DFT-PBEsol gives Co incorporated on the In sublattice (CoIn) in IGZO (R3m, #160) (ordered structure, charge state +1, 1 unpaired electron) (remark: its small supercell probably lowers the symmetry) a d_Co–O (4 nearest O) of 1.94 Å, a distance between Co and its 5th closest O neighbour of 1.96 Å and a distance between Co and its 6th closest O neighbour of 1.97 Å.
transition-state theory on rev-vdW-DF2//r2SCAN+rVV10 predicts that the reaction GeH3SiH3(g) + H* → SiH3* + GeH4(g) (exchange with a surface group; the molecule's Si atom gives one of its own H atoms to the leaving group, and takes the surface's) at a surface Si atom on hydrogen-terminated Si(111) surface (periodic cell with a 1.15 nm² cross section) (remark: not checked against measurements) has a base-10 logarithm of the forward reaction rate (s⁻¹ per vacant site) for the gaseous reactant at 1 Torr and 400 °C of -9.2, a base-10 logarithm of the forward reaction rate (s⁻¹ per vacant site) for the gaseous reactant at 1 Torr and 600 °C of -6.5, a base-10 logarithm of the forward reaction rate (s⁻¹ per vacant site) for the gaseous reactant at 1 Torr and 800 °C of -4.7, a base-10 logarithm of the forward reaction rate (s⁻¹ per vacant site) for the gaseous reactant at 1 Torr and 1000 °C of -3.5, a log10 of the rate constant (s⁻¹) for reaction from the adsorbed state at 400 °C of -0.4 and a log10 of the rate constant (s⁻¹) for reaction from the adsorbed state at 600 °C of 2.5.
DFT (r2SCAN) gives an O atom (bonded to 2 Ga and 1 Zn; 2.66 Å from the defect) at an O vacancy holding one H (charge -1; as H on metal; the missing O was bonded to 1 In and 2 Ga; nearest metals Ga at 1.9 Å, Ga at 1.9 Å, Zn at 3.0 Å, Ga at 3.1 Å and Ga at 3.2 Å) in amorphous In-Ga-Zn-O (In:Ga:Zn = 1:2:1) (remark: such values missed their lab check; a learned potential made the glass; it may ionize in a larger cell; metals trap two of the electrons, and in HSE06 such forms are almost never as stable as charge +1; includes a lasting rearrangement of the glass; the sign means little, as η is near 1) a ¹⁷O quadrupole coupling constant (C_Q) of -5.10 MHz and a ηQ of 0.93.
RPBE on r2SCAN geometries predicts that La incorporated on the Ta sublattice (LaTa) in tantalum monocarbide (Fm3̄m, #225) (chemical potentials bounded by the elemental phases or spontaneous vacancy formation, competing compounds not considered) (remark: not checked against measurements) has a dissolution energy of La from bulk La (Ta-rich) of 3.04 eV and a dissolution energy of La from bulk La (C-rich) of 2.63 eV.